First-principles data

Compound  Case  Method  Remark  Result
a single Ti adatom at a close-packed step of Rh(100)  -  DFT-PBEsol  -  relative energy of the lower-edge step site (terrace = 0) -0.403 eV
H split-off from the AlH$_{2}$(acac) adsorbate on Pt(111), leaving AlH(acac)* and H*  acac: acetylacetonate  harmonic transition-state theory on optB88-vdW//rev-vdW-DF2  the same calculation in rev-vdW-DF2 missed its lab check on barriers; a pose with a barely broken bond is lower; the saddle is mainly another motion than the bond's breaking  log₁₀(k_−1/s⁻¹), reverse step, per site with θ = 1 for each reacting adsorbate, T = 300 °C -11.3